K2AgPbF6 (space group #14) by r²SCAN => density of states at the Fermi level 0.18 per eV per atom
MgIrB4 (space group Pbam) by r²SCAN => density of states at the Fermi level 0.11 per eV per atom
Er2Mg2Ru (space group I4/mmm) by r²SCAN => density of states at the Fermi level 0.46 per eV per atom
BaLa5In4 (space group #123) by r²SCAN => density of states at the Fermi level 0.62 per eV per atom
Mg5Zn12Ga2 (space group C2/m) by r²SCAN => density of states at the Fermi level 0.27 per eV per atom
NiTi2S4 (space group #8) by r²SCAN => density of states at the Fermi level 0.075 per eV per atom
Sr2PdPt (space group #123) by r²SCAN => density of states at the Fermi level 0.24 per eV per atom
Ca2PdZn3Al4 (space group #115) by r²SCAN => density of states at the Fermi level 0.40 per eV per atom
MgHf5Pd6 (space group #71) by r²SCAN => density of states at the Fermi level 0.70 per eV per atom
CaAg4Au8 (space group #139) by r²SCAN => density of states at the Fermi level 0.24 per eV per atom
TiRh5Al4 (space group #123) by r²SCAN => density of states at the Fermi level 0.35 per eV per atom
SrCa2MgPd (space group #123) by r²SCAN => density of states at the Fermi level 0.57 per eV per atom
LaAg4 (space group #139) by r²SCAN => density of states at the Fermi level 0.40 per eV per atom
Hf4C2TeSe (space group #187) by r²SCAN => density of states at the Fermi level 0.17 per eV per atom
FrYbTe2 (space group #166) by r²SCAN+rVV10 => density of states at the Fermi level 0.99 per eV per atom
CaPd2In5 (space group Immm) by r²SCAN => density of states at the Fermi level 0.31 per eV per atom
La6GeS4 (space group #63) by r²SCAN+rVV10 => density of states at the Fermi level 0.66 per eV per atom
Y3In2Al2 (space group C2/m) by r²SCAN => density of states at the Fermi level 0.68 per eV per atom
Sc2AlSi2 (space group #12) by r²SCAN => density of states at the Fermi level 0.33 per eV per atom
MoZn3 (space group #221) by r²SCAN => density of states at the Fermi level 0.21 per eV per atom
Nb2MoRu (space group #123) by r²SCAN => density of states at the Fermi level 0.35 per eV per atom
ScZr3O (space group #221) by r²SCAN => density of states at the Fermi level 1.02 per eV per atom
SnMoO2 (space group #13) by r²SCAN+U => density of states at the Fermi level 0.12 per eV per atom
Mg4AgAu5 (space group #123) by r²SCAN => density of states at the Fermi level 0.26 per eV per atom
YPd5Ga2 (space group Immm) by r²SCAN => density of states at the Fermi level 0.42 per eV per atom
Sc4PtGa3 (space group #123) by r²SCAN => density of states at the Fermi level 0.36 per eV per atom
FeNi (space group C2/m) by r²SCAN => density of states at the Fermi level 0.74 per eV per atom
Y2Ir2Cu (space group #71) by r²SCAN => density of states at the Fermi level 0.56 per eV per atom
CaPtZn2 (space group Cmcm) by r²SCAN => density of states at the Fermi level 0.50 per eV per atom
Nb2RhPd6 (space group #12) by r²SCAN => density of states at the Fermi level 0.58 per eV per atom
NbCo2Cu (space group P4/mmm) by r²SCAN => density of states at the Fermi level 0.15 per eV per atom
LiCe2HfS5 (space group #36) by r²SCAN => density of states at the Fermi level 0.44 per eV per atom